Calculated properties

r2SCAN+SOC run on Ba₄PtP in P2/m finished: cell volume per atom = 49 Å^3/atom
LDA run on Na₂RbPS₄ in I4̄2m finished: average electronic part of the relative permittivity = 3.702, directionally averaged long-wavelength refractive index = 1.924, n_e − n_o = 0.013
r²SCAN run on Na₂SrBiF in P4/mmm finished: E_form = -1.7 eV per atom
LDA run on CuSi in Immm (remark: doubtful: it includes the strain energy of another functional's geometry) finished: E_form = 0.0 eV per atom